DFT results

* cubic magnesium monoxide (space group Fm-3m), substitutional Nb on the Mg site, overall spin moment 0 μB when the defect charge is +3, 1 μB when it is +2: HSE06 transition level ε(3+/2+) measured from the VBM 2.65 eV, transition level ε(3+/2+) measured down from the CBM 3.89 eV
* (0001) surface of β-Si3N4 bearing 6.0 NH2 and 6.0 NH per square nanometer, band of the antisymmetric N-H stretch of weakly hydrogen-bonded NH2 bonded to Hf and Si (one mode per cell) at the reacting site before the step N-HfCl2(NH2)* + NH3 → N-HfCl(NH2)2* + HCl (earlier: HfCl4 binds at N-H and loses Cl as HCl, then NH3 replaces the grafted group's Cl with NH2, releasing HCl), simulation cell of 1.5 nm²: r2SCAN+rVV10 (remark: such values missed their lab check in r2SCAN+rVV10; rough for a hydrogen-bonded group) Morse-corrected vibrational frequency 3423 cm-1
* non-crystalline In-Ga oxide of metal composition In:Ga = 1:2, Ga atom (neighbours O at 1.84, 1.94, 1.95 and 2.01 Å; H at 1.64 Å; nearest metal Ga at 3.06 Å; 1.64 Å from the defect) at an O vacancy holding one H (charge +1; as H on metal; the missing O was bonded to 1 In and 2 Ga; nearest metals Ga at 1.9 Å, In at 2.2 Å, Ga at 2.3 Å, Ga at 3.1 Å and Ga at 3.7 Å): r2SCAN (remark: such values missed their lab check; a learned potential made the glass; the sign means little, as η is near 1) C_Q(⁷¹Ga) -6.1 MHz, asymmetry η_Q of the quadrupole coupling tensor 0.96
* InGaZnO4 in the R3m structure with 25% Ti occupancy of the Zn positions (dopant density 3.1×10²¹ cm⁻³), Ga/Zn layer-ordered crystal, periodic neutral dopants on C_s sites, pristine r2SCAN cell, no SOC: r2SCAN (remark: not checked against measurements; another form is close in energy, and other methods may prefer it) v_doped/v_undoped (band velocity at the Fermi surface, supercell folding corrected) 0.99, fraction of spectral weight remaining in the unfolded band at the Fermi surface (FS) 93 %, relative Ti weight in the band's Fermi-surface states 3.4 %, band weight on replaced host atom (undoped, at FS) 1.9 %
* hydroxylated (0001) surface of α-Al2O3 with a bridging OH density of 15.3 nm⁻², C atom (in a molecule with no bond to the surface; bonded to N and 3 C; one of 2 alike) of intact adsorbed W(NtBu)2(NMe2)2, θ = 0.73 nm⁻²: PBEsol ΔSCF on r2SCAN+rVV10 geometries (remark: not checked against measurements) core-level C 1s binding-energy shift (relative to C bonded to N and 3 C in gaseous W(NtBu)2(NMe2)2) -0.68 eV
* underdense amorphous InGaZnO4 of density 4.75 g/cm³, Zn atom (neighbours O at 1.89, 1.95 and 2.23 Å; nearest metal Zn at 2.74 Å; 4.93 Å from the defect) at an O vacancy holding one H (charge 0; as H on metal; the missing O was bonded to 1 In and 3 Zn; nearest metals Zn at 1.8 Å, Zn at 1.9 Å, In at 2.1 Å, Zn at 2.3 Å and Zn at 3.4 Å): LAK on r2SCAN geometries (remark: not checked against measurements; a learned potential made the glass; the isotropic part lacks core polarization; this form is never the stable one in HSE06) isotropic ⁶⁷Zn hyperfine coupling constant 162 MHz, smallest-magnitude principal value of the ⁶⁷Zn hyperfine tensor 150 MHz, principal value of A(⁶⁷Zn) with the second-largest magnitude 156 MHz, zinc-67 principal hyperfine parameter A of largest magnitude 179 MHz
* the reaction Si3H8* → SiH3SiHSiH3* + H* on Ni/Si-terminated NiSi(111) precovered with 8.6 CO per nm², 1.16 nm² cell: optB88-vdW//rev-vdW-DF2 (remark: the same calculation in rev-vdW-DF2 missed its lab check on clean surfaces' barriers; the barrier may be too high, as the path starts above the reactants' lowest state; the surface itself rearranges; the layer rearranges into a higher form than its reference, and a lower one may exist) TS energy vs. gas-phase reactant 1.22 eV
* hexagonal lanthanum(III) oxide, substitutional Al on the La site complexed with substitutional Ge on the La site, charge 0, spin 1/2, about C1 symmetry, nucleus: Al with 4 O at 1.77 to 1.86 Å, part of the defect, 3.21 Å from the atom with the most spin: HSE06 (remark: this charge is never the stable one; the isotropic part lacks core polarization) ²⁷Al principal hyperfine constant A_ii (smallest in magnitude) 6.33 MHz, intermediate-magnitude principal component of A(²⁷Al) 6.53 MHz, largest-magnitude principal value of the ²⁷Al hyperfine tensor 10.9 MHz